Computed values

Calculations on ordered Mg0.5Cd0.25Zn0.25O (P3m1, trigonal) (ε_biax = +2.4% in the (0001) plane) with GGA-PBEsol (remark: doubtful) yield a relative permittivity εr (electronic contribution, averaged over directions) of 4.454 and a static refractive index n(0) averaged over directions of 2.110. With EV93, we obtain for CClN (Imm2, orthorhombic) a relative permittivity εr (electronic contribution, averaged over directions) of 2.151 and a static refractive index n(0) averaged over directions of 1.467. Calculations on SrC2 (P-1, triclinic) (initial space group P-1, form 2) with GGA-PBEsol yield a relative permittivity εr (electronic contribution, averaged over directions) of 3.725 and a static refractive index n(0) averaged over directions of 1.930. Calculations on ordered Ga0.2Al0.8Sb (I-4m2, tetragonal) with GGA-PBEsol (remark: doubtful) yield a relative permittivity εr (electronic contribution, averaged over directions) of 13.27 and a static refractive index n(0) averaged over directions of 3.643. With GGA-PBEsol, we obtain for ordered Mg0.5Hg0.5S0.75Se0.25 (Cmm2, orthorhombic) (remark: doubtful) a relative permittivity εr (electronic contribution, averaged over directions) of 6.883 and a static refractive index n(0) averaged over directions of 2.624. With GGA-PBEsol, we obtain for Cd3SbCl3 (Pm) (remark: doubtful) a relative permittivity εr (electronic contribution, averaged over directions) of 6.317 and a static refractive index n(0) averaged over directions of 2.513. With GGA-PBEsol, we obtain for cubic SrTiO3 (Pm-3m, cubic) (ε_biax = -1.2% in the (111) plane) a relative permittivity εr (electronic contribution, averaged over directions) of 6.287, a static refractive index n(0) averaged over directions of 2.507 and a linear birefringence (e-ray index minus o-ray index) of 0.012. Measurements on unstrained SrTiO3 (cubic perovskite, Pm-3m) find a refractive index of 2.38 (single crystal, n0). Measurements on unstrained SrTiO3 (perovskite, Pm-3m) find an electronic permittivity of 5.2. Measurements on unstrained SrTiO3 (phase not stated) find a size of the birefringence of 0.001 (single crystal, 99% 18O-substituted, ferroelectric, approximate low-temperature maximum, zero field, rotating analyzer). With SOGGA11, we obtain for Na5NpO6 (C2/m, monoclinic) (ε_biax = +0.75% in the (100) plane) a relative permittivity εr (electronic contribution, averaged over directions) of 3.005 and a static refractive index n(0) averaged over directions of 1.734. With GGA-PBEsol, we obtain for KSrHgSb (P-43m, cubic) (remark: doubtful) a relative permittivity εr (electronic contribution, averaged over directions) of 19.78 and a static refractive index n(0) averaged over directions of 4.448. With GGA-PBEsol, we obtain for FrKAlAgCl6 (F-43m, cubic) a relative permittivity εr (electronic contribution, averaged over directions) of 3.490, an onset of the high-absorption region (α ≥ 10/μm) of 4.679 eV, a reflectance R at λ = 589 nm of 11.44 %, a refractive index n (λ = 589 nm) of 2.022, an Im(ñ) at 589 nm of 0.004 and a refractive index n (λ = 193 nm) of 2.124. With DFT-LDA, we obtain for 4H-GeC (P63mc) a relative permittivity εr (electronic contribution, averaged over directions) of 8.007, a static refractive index n(0) averaged over directions of 2.830 and a linear birefringence (e-ray index minus o-ray index) of 0.041. Calculations on NaIn2Br3 (C2/m, monoclinic) (C2 configuration, 50% heteroatomic pairs) with EV93 yield a relative permittivity εr (electronic contribution, averaged over directions) of 4.290 and a static refractive index n(0) averaged over directions of 2.071. With GGA-PBEsol, we obtain for MgHg2S3 (Cc) (remark: doubtful) a relative permittivity εr (electronic contribution, averaged over directions) of 8.268 and a static refractive index n(0) averaged over directions of 2.876. With GGA-PBEsol, we obtain for CaZrIrAl (F-43m) (remark: doubtful) a relative permittivity εr (electronic contribution, averaged over directions) of 22.78 and a static refractive index n(0) averaged over directions of 4.772. With GGA-PBEsol, we obtain for TiSiO4 (Cmmm) (on the lattice of GeSiO4) (remark: doubtful) a relative permittivity εr (electronic contribution, averaged over directions) of 5.591 and a static refractive index n(0) averaged over directions of 2.365. Calculations on Ag2CaI4 (C2/m, monoclinic) with GGA-PBEsol yield a relative permittivity εr (electronic contribution, averaged over directions) of 4.813 and a static refractive index n(0) averaged over directions of 2.194. Calculations on RbMg4Bi3 (P4/mmm, tetragonal) with r2SCAN+D4 (remark: doubtful) yield a relative permittivity εr (electronic contribution, averaged over directions) of 9.331 and a static refractive index n(0) averaged over directions of 3.055. With GGA-PBEsol, we obtain for ordered Mg0.25Cd0.75Se0.75Te0.25 (Amm2, orthorhombic) (remark: doubtful) a relative permittivity εr (electronic contribution, averaged over directions) of 7.541 and a static refractive index n(0) averaged over directions of 2.746. Calculations on ordered Mg0.25Zn0.75S0.25Te0.75 (R3m, rhombohedral) with GGA-PBEsol (remark: doubtful) yield a relative permittivity εr (electronic contribution, averaged over directions) of 7.904 and a static refractive index n(0) averaged over directions of 2.812. Calculations on Au3TaS3Te (R3m, rhombohedral) with GGA-PBEsol (remark: doubtful) yield a relative permittivity εr (electronic contribution, averaged over directions) of 8.220 and a static refractive index n(0) averaged over directions of 2.867. Calculations on Sr4Sb2O (I4mm, tetragonal) with GGA-PBEsol (remark: doubtful) yield a relative permittivity εr (electronic contribution, averaged over directions) of 9.643 and a static refractive index n(0) averaged over directions of 3.105. Calculations on ZnPb2S2Se (C2, monoclinic) with GGA-PBEsol (remark: doubtful) yield a relative permittivity εr (electronic contribution, averaged over directions) of 13.01 and a static refractive index n(0) averaged over directions of 3.607. With GGA-PBEsol, we obtain for HgMg2S2Se (P3m1) (remark: doubtful) a relative permittivity εr (electronic contribution, averaged over directions) of 6.732 and a static refractive index n(0) averaged over directions of 2.595. With GGA-PBEsol, we obtain for YSc2AlN4 (Cm, monoclinic) (remark: doubtful) a relative permittivity εr (electronic contribution, averaged over directions) of 9.961 and a static refractive index n(0) averaged over directions of 3.156. With GGA-PBEsol, we obtain for K3AlP2 (C2/c) (remark: doubtful) a relative permittivity εr (electronic contribution, averaged over directions) of 4.415 and a static refractive index n(0) averaged over directions of 2.101. With GGA-PBEsol, we obtain for Cs2UO2I4 (C2/m) (remark: doubtful) a relative permittivity εr (electronic contribution, averaged over directions) of 3.868 and a static refractive index n(0) averaged over directions of 1.967. Calculations on ordered Rb0.5K0.5PbSb (P3m1, trigonal) with GGA-PBEsol (remark: doubtful) yield a relative permittivity εr (electronic contribution, averaged over directions) of 13.74 and a static refractive index n(0) averaged over directions of 3.707. Calculations on LiBr (Pm-3m, cubic) with GGA-PBEsol yield a relative permittivity εr (electronic contribution, averaged over directions) of 3.763, a static refractive index n(0) averaged over directions of 1.940 and a linear birefringence (e-ray index minus o-ray index) of 0.000. In experiments on LiBr (cubic, Fm-3m), the refractive index is 1.781 (at 750 nm). In experiments on LiBr (phase not stated), the electronic permittivity is 3.17 (4 K). With GGA-PBEsol, we obtain for ordered Sr5N2Se0.5S1.5 (P1, triclinic) (remark: doubtful) a relative permittivity εr (electronic contribution, averaged over directions) of 6.044 and a static refractive index n(0) averaged over directions of 2.458. Calculations on ordered Na0.5Li0.5VS2 (P-3m1, trigonal) with GGA-PBEsol (remark: doubtful) yield a relative permittivity εr (electronic contribution, averaged over directions) of 14.41 and a static refractive index n(0) averaged over directions of 3.796. Calculations on AgZn2ScSe4 (Pm, monoclinic) with GGA-PBEsol (remark: doubtful) yield a relative permittivity εr (electronic contribution, averaged over directions) of 7.675 and a static refractive index n(0) averaged over directions of 2.770. Calculations on LiHg2AlSe4 (I-4, tetragonal) with GGA-PBEsol (remark: doubtful) yield a relative permittivity εr (electronic contribution, averaged over directions) of 7.962 and a static refractive index n(0) averaged over directions of 2.822.